First-principles data

[rVV10] CdMgO6Zn4 [#156], point defect Va(Zn) (q = 0) (site 3 of 4), 36-atom host supercell, chemical potentials taken from the elemental phases (remark: doubtful: it includes the strain energy of another functional's geometry): E_form = 5.6 eV
[GGA-PBE] Au3Bi [Pmmn], (100) surface, 9.1 Å film: workfunction = 4.6 eV